At the DFT-PBEsol level, trigonal Ni<sub>5</sub>AgIn<sub>9</sub> (P31m) shows a calculated bandgap of 0.0 eV.
Experimentally, unstrained LaAlO3 (perovskite) has a band gap of 5.6 eV (d-state bandgap). According to HSE06@PBE, cubic LaAlO3 (Pm-3m) (-2% biaxial strain in the (001) plane) has a calculated bandgap of 4.7 eV.
According to DFT-HSE06, orthorhombic HfNb<sub>2</sub>Pd<sub>15</sub>Si<sub>3</sub> (Cmmm) (uniaxial strain ε = -1.6% along [010]) has a calculated bandgap of 0.0 eV.
According to DFT-PBEsol, tetragonal Ba<sub>2</sub>Pd<sub>4</sub>AuBi<sub>3</sub> (P-4m2) (fixed Ba<sub>2</sub>Pd<sub>4</sub>AuSb<sub>3</sub> cell) has a calculated bandgap of 0.0 eV.
According to DFT-HSE06, In3AsSb2 (P-3m1) (+1.6% uniaxial strain along [0001], other dimensions held) has a calculated bandgap of 0.0 eV.
At the M06-SX level, cubic Hf<sub>4</sub>Rh<sub>4</sub>Sb<sub>3</sub>As (P-43m) (fixed Ti<sub>4</sub>Rh<sub>4</sub>Sb<sub>3</sub>As cell) shows a calculated bandgap of 1.7 eV.
At the BEEF-vdW level, orthorhombic Zr<sub>3</sub>TiNb<sub>2</sub>Ge<sub>4</sub> (Amm2) shows a calculated bandgap of 0.0 eV.
According to B3LYP, rhombohedral InAlZnO<sub>4</sub> (R3m) (fixed InGaZnO<sub>4</sub> cell) has a calculated bandgap of 3.8 eV.
At the DFT-PBEsol level, tetragonal Mg<sub>2</sub>Hg<sub>3</sub>S<sub>5</sub> (I-4m2) shows a calculated bandgap of 0.7 eV.
At the DFT-r2SCAN level, rhombohedral Co<sub>5</sub>PdNi<sub>2</sub> (R3m) (10 GPa) shows a calculated bandgap of 0.0 eV.
At the DFT (LDA) level, cubic IrSi<sub>2</sub> (Fm-3m) (fixed CoSi<sub>2</sub> cell) shows a calculated bandgap of 0.0 eV.
At the DFT-HSE06 level, Co5Al4Ge (P4/mmm) shows a calculated bandgap of 0.0 eV.
According to r2SCAN0, monoclinic C<sub>5</sub>FeO<sub>5</sub> (C2/c) (2 GPa) has a calculated bandgap of 5.7 eV.
According to DFT-PBEsol, trigonal Sr<sub>2</sub>CoZnO<sub>2</sub>Se<sub>2</sub> (P3m1) has a calculated bandgap of 0.0 eV.
According to DFT-PBEsol, TaNbInSi (P-3m1) has a calculated bandgap of 0.0 eV.
According to DFT-PBEsol, orthorhombic TaMoAsSb (Imm2) has a calculated bandgap of 0.0 eV.